We ran r²SCAN on Sc9Mg5Ni4 (P4/mmm, tetragonal) and found that its unscreened plasma energy of free electrons is 2.41 eV, its least unscreened plasma energy over polarisations is 1.95 eV, its lowest plasmon is 12.63 eV, its plasmonic quality −ε1/ε2 at 633 nm is 0.06, its sunlight absorbed by an opaque piece is 41 % and its daylight through a 10 nm film is 29 %.
We ran r²SCAN on ScInF4 (C2/c, monoclinic) and found that its hole mass (along c) is 0.57 m_e, its hole mass (along b) is 1.4 m_e and its hole mass (normal to the bc plane) is 5.2 m_e.